Computed values

DFT-r2SCAN gives Mg₂Zr₂C (R3̄m) a width of hyperbolic range of 0.00 eV and a mean interband ε2 from 800 to 2500 nm of 43.